First-principles data

At the PBE0-D3(BJ)//ωB97X-D3(BJ) level, the gas-phase abstraction Ru(cymene)(chd) + OH → Ru(cyclo[C(C(CH3)2)CHCHC(CH3)CHCH])(chd) + H2O (chd: 1,3-cyclohexadiene, cymene: p-cymene) (remark: the same calculation in ωB97M-V missed its lab check on activation energies) shows an enthalpy of activation at 298 K (doublet pathway, from separated reactants) of -56.9 kJ mol⁻¹.